Calculated properties

| crystal | symmetry | system | theory | remark | result |
|---|---|---|---|---|---|
| Pd₃Fr₂Te₄ | Fmmm | - | PET-MAD-S 1.6 (machine-learned potential) | - | bulk modulus B0 17 GPa |
| PdMnO₄ | C2/m | V_O⁰ center (next to 2 Mn and 1 Pd), 36-atom cell | r²SCAN+rVV10 | not the ground state | average displacement of first-nearest-neighbor atoms away from the defect site 0.024 Å; greatest distance moved by any host atom 0.117 Å |
| Tl₂MgSiTe₄ | I-42m | - | PET-OMat-S (machine-learned potential) | - | C44 7.82 GPa; Poisson's ratio (Hill) 0.303; longitudinal sound speed in the polycrystalline material 2.281 km/s; vt (polycrystal) 1.211 km/s; Debye temperature from elastic constants 125.7 K |
| strontium trisulfide | Aea2 | (100) surface plane, 6.7 Å film | HISS | doubtful: it includes the strain energy of another functional's geometry | surface formation energy 0.28 J/m² |
| K₄Ag₂SbBi | Amm2 | - | r2SCAN | - | volume per atom 35.0 Å^3/atom |
| PtV₃Zr₂ | P6₃/mmc | (10-10) surface plane, 8.8 Å film | PBEsol | - | DOS within ~0.2 eV of EF 1.391 states/eV per atom |
| ordered PbSnS₀.₅Se₁.₅ | P4mm | - | r2SCAN | doubtful: it includes the strain energy of another functional's geometry | E_f -0.53 eV/atom |
| Cu₅Rh₃ | R-3m | V_Cu⁰ center (site 3 of 3), 32-atom cell, Rh-rich | vdW-DF-C09 | doubtful: it includes the strain energy of another functional's geometry | ΔEf 1.81 eV |
| CaRh2B2 | Fddd | - | PBEsol | - | DOS within ~0.2 eV of EF 0.191 states/eV per atom |
| CdPb₂SnS₄ | P4/mmm | - | PBEsol | - | volume per atom 23.8 Å^3/atom |
| AlB2 | P-3m1 | Nb substituting for Al, 1 in 18 | SevenNet-l3i5 (machine-learned potential) | - | ΔE_sub -1.31 eV |
| CdAg₂SiS₄ | I-42m | (100) surface plane, 5.5 Å film | PBEsol | - | ionization energy 5.95 eV |
| NiCo₄Si₅ | P4/m | Ni_Si⁰ center (8-fold site), 30-atom cell | r2SCAN | doubtful: the run may have ended in a false, metastable or unconverged electronic or spin state | DOS within ~0.4 eV of EF 0.427 states/eV per atom; spin polarization near the Fermi level -27.29 %; total magnetization of the cell 7.304 μB; maximum local spin moment 0.855 μB |
| InMoO₄ | P2₁/c | (001) surface plane, 7.3 Å film | LDA | - | calculated energy gap 1.56 eV |
| InK₂CsBr₄ | I4/mmm | - | r2SCAN | - | bulk modulus B0 15 GPa |
| NiHf₂ | I4/mcm | (100) surface plane, 9.5 Å film | PBEsol | - | vacuum work function 3.37 eV |